With r²SCAN, we obtain for Br1 Co1 O4 Re1 (#160) (remark: the magnetic order is undecided) a largest atom-resolved magnetic moment of 2.42 μ_B, a μ_0M_s of 0.00 T and a lowest energy among non-FM spin configurations, referenced to FM of 0.0 meV per magnetic atom.

With r²SCAN, we obtain for K2 Pt1 Te2 (#71) an ε_∞ (r2SCAN) of 6.46.

With r²SCAN, we obtain for MnPdSi (Pnma) a volume of 14.2 A^3/atom.

With r²SCAN, we obtain for Fe3 Mn6 Sb8 (#5) a net magnetic moment μ of 1.73 Bohr magnetons per atom.

With r²SCAN, we obtain for Tl2CuBeF6 (C2/c) a theoretical VBM–CBM gap of 1.35 eV.

With r²SCAN+rVV10, we obtain for Fe1 I4 Li2 (#111) a volume of 34.1 A^3/atom.

Calculations on B1 Be1 Ni1 (#62) (ISPIN = 1) with r²SCAN yield a bulk modulus B of 192 GPa.

Calculations on As2 Mg1 Zn2 (#164) with HSE yield a theoretical minimum direct band gap of 1.60 eV.

Calculations on MoBr2F (Pmmn) with r²SCAN+rVV10 yield a net magnetic moment μ of 0.00 Bohr magnetons per atom.

With r²SCAN+rVV10, we obtain for C8 Cs1 P1 (#2) a net magnetic moment μ of 0.00 Bohr magnetons per atom.

With HSE, we obtain for H1 N1 O2 Th2 (#115) a theoretical minimum direct band gap of 4.17 eV.

Calculations on W2MoTe6 (P-62m) with r²SCAN+D4 yield a formation energy from the elements of -0.13 eV/atom.

Calculations on Br6 Cs2 Li1 Y1 (#225) with r²SCAN+rVV10 yield a ρ_calc of 4.24 g cm⁻³, an energy relative to competing phases of -16 meV/atom and a cohesive energy of 3.74 eV/atom. Measurements on Br6 Cs2 Li1 Y1 (elpasolite, Fm-3m) find a density of 4.15 g/cm³ (single crystal, Ce-doped).

Calculations on As1 Cs2 Rb1 (#194) with r²SCAN+rVV10 yield a net magnetic moment μ of 0.00 Bohr magnetons per atom.

With GGA-PBE, we obtain for F6 Zn1 Zr1 (#225) a volume of 16.9 A^3/atom.

Calculations on C3 Ca2 (#43) with r²SCAN yield a volume of 15.1 A^3/atom.